GGA-PBEsol gives ZnZrF6 (P-31c) a B0 of 24 GPa.

SevenNet-l3i5+D3(BJ) (machine-learned potential) gives C5Cl3BrOS (P21/c) a B0 of 6 GPa.